{"formula": "the gas-phase ligand exchange SiF4 + SiH2I2 → SiF3I + SiH2FI", "xc": "ωB97X-D3(BJ)", "length of the newly formed Si–I bond in the first product [Å]": 2.37, "BO_Mayer(Si–I) of the new bond in product 1": 1.26, "Si Hirshfeld charge (first product) [e]": 0.53, "length of the new silicon–fluorine bond in the second reaction product [Å]": 1.60, "Mayer's bond order for the new silicon-fluorine bond in the second-listed product": 1.11, "net charge on Si in the second product from Hirshfeld population analysis [e]": 0.39}
{"formula": "entrance-channel complex of the gas-phase HfH₃I + SiH₄ → HfH₄ + SiH₃I exchange reaction", "case": "calculated as a singlet", "xc": "ωB97X-D3(BJ)", "Si-I internuclear distance for the bond formed in going from reactants to products [Å]": 5.16, "Mayer bond index of the Si-I bond that the reaction creates": 0.00}
{"formula": "NbI₅ + SiCl₄ → NbClI₄ + SiCl₃I TS (ligand exchange, gas phase)", "case": "along the singlet reaction coordinate", "xc": "ωB97X-D3(BJ)", "Si-I distance (forming bond) [Å]": 2.66, "Mayer bond order (MBO) of the Si–I bond being formed": 0.73}
{"formula": "gas-phase silyl-transfer TS leading from the reactants MoO₂I₂ and Si₂Cl₆ to the products MoO₂(SiCl₃)I and SiCl₃I", "case": "along the singlet reaction coordinate", "xc": "ωB97X-D3(BJ)", "Si-I distance (forming bond) [Å]": 2.71, "Mayer bond order (MBO) of the Si–I bond being formed": 0.61}